orthorhombic MgZnSn2O6 [Imm2, #44] by PBEsol => formation energy -1.62 eV atom⁻¹
tetragonal Cu2MgGeSe4 [I-4, #82] by LDA => formation energy -0.47 eV atom⁻¹
rhombohedral AgNaSn2I6 [R3, #146] by SevenNet-0 (machine-learned potential) => formation energy -0.74 eV atom⁻¹
rhombohedral copper gallium ditelluride [R-3m, #166] by HSE06 => formation energy -0.14 eV atom⁻¹; vs lab value: CuGaTe2 (I-42d): formation enthalpy = -168.2 kJ/mol
cubic Sr2ZnSeO6 [Fm-3m, #225] by MACE-MPA-0+D3(BJ) (machine-learned potential) => formation energy -2.06 eV atom⁻¹
Ta3NbW2Mo2 [Pmm2] by r²SCAN => formation energy -0.13 eV atom⁻¹
monoclinic BiSbTe3 [P2_1/m, #11] by PBEsol => formation energy -0.13 eV atom⁻¹
trigonal TiCoS2 [P-31m, #162] by WC (remark: doubtful: it includes the strain energy of another functional's geometry) => formation energy -0.87 eV atom⁻¹
rhombohedral ZrTi2B6 [R-3m, #166] by HSE06 => formation energy -1.10 eV atom⁻¹
tetragonal BaSrCu [I4mm, #107] by LDA => formation energy 0.04 eV atom⁻¹
Cs2Te [Fm-3m] by HSE06 => formation energy -1.15 eV atom⁻¹; vs lab value: Cs2Te (Pnma): formation enthalpy = -361.42 kJ/mol, or -1.2486 eV/atom (solution calorimetry)
cubic ZrW [Fd-3m, #227] by RPA@r2SCAN => formation energy 0.19 eV atom⁻¹
monoclinic Cs2TlGaSe6 [Cm, #8] by PET-OMat-S (machine-learned potential) => formation energy -0.51 eV atom⁻¹
MgPt2In [P4/mmm] by HSE06 => formation energy -0.84 eV atom⁻¹
tetragonal NbRh2Al3 [P4/mmm, #123] by OFR2 => formation energy -0.82 eV atom⁻¹
InGa3As4 [Pm] by TM (remark: doubtful: it includes the strain energy of another functional's geometry) => formation energy -0.25 eV atom⁻¹